Calculated properties

Formula  System  Method  Remark  Electron affinity [eV]
GeSb2S4  sheet  MS2  doubtful  5.83